Ga3AlIn4P6As2 [#6] was studied in MACE-MPA-0+D3(BJ) (machine-learned potential), where its mixing energy relative to In2Ga2P3As and In2Al2P3As in the R3m structure equals -0.936 meV per atom.